DFT results

non-crystalline InGaZnO4 carrying 6.9 OH per nm² of surface, C atom (in C8H23N2Si; bonded to 2 H, N and C; one of 4 alike) of reacted SiH2(NEt2)2 (turned into C8H23N2Si (with H from the slab, on Ga and O)), areal coverage of 0.43 per square nanometer
functional: PBEsol ΔSCF on r2SCAN+rVV10 geometries
remark: not checked against measurements; one small patch, and a learned potential made the glass; the surface is metastable, as it has a lower form; other products may be lower
core-level C 1s binding-energy shift (relative to C bonded to 2 H, N and C in gaseous SiH2(NEt2)2): -0.46 eV

hydroxyl-terminated wurtzite ZnO(0001) with bridging OH at a surface density of 5.6 nm⁻², C atom (in C3H10NOSn; bonded to 3 H and Sn) of the adsorbed product of the step O-SnMe(NMe2)2* + H2O → O-SnMe(NMe2)(OH)* + HNMe2 (earlier: SnMe(NMe2)3 binds at O-H and loses NMe2 as HNMe2), areal coverage of 0.92 per square nanometer
functional: r2SCAN ΔSCF on r2SCAN+rVV10 geometries
remark: not checked against measurements; the slab has an unscreened polarization field; the product may have lower forms
core-level C 1s binding-energy shift (relative to C bonded to 3 H and Sn in gaseous SnMe(NMe2)3): -2.18 eV
initial-state part of the C 1s shift (relative to C bonded to 3 H and Sn in gaseous SnMe(NMe2)3): -1.28 eV
final-state (screening) part of the C 1s shift (relative to C bonded to 3 H and Sn in gaseous SnMe(NMe2)3): -0.90 eV

(-111)-oriented monoclinic HfO2 after surface hydroxylation (2.3 × 10¹⁴ terminal and 2.3 × 10¹⁴ bridging OH groups/cm²), C atom (in C12H15HfO; bonded to H, 2 C and Hf; one of 8 alike) of the adsorbed product of the step O-Hf(MeCp)2(OMe)* + H2O → O-Hf(MeCp)2(OH)* + MeOH (earlier: Hf(MeCp)2Me(OMe) binds at O-H and loses Me as CH4), areal coverage of 0.76 per square nanometer
functional: HSE06 ΔSCF on r2SCAN+rVV10 geometries
remark: not checked against measurements; the product may have lower forms
core-level C 1s binding-energy shift (relative to C bonded to H, 2 C and Hf in gaseous Hf(MeCp)2Me(OMe), a mean over 4 such atoms): -0.02 eV

bare Ge(100) slab with p(2×2) dimer buckling, C atom (in C4H12NSi; bonded to 2 H, N and C; one of 2 alike) of the adsorbed product of the step SiH2(NEt2)2 → SiH2(NEt2)* + NEt2*, areal coverage of 0.78 per square nanometer
functional: PBEsol ΔSCF on r2SCAN+rVV10 geometries
remark: not checked against measurements; the product may have lower forms
core-level C 1s binding-energy shift (relative to C bonded to 2 H, N and C in gaseous SiH2(NEt2)2): -0.90 eV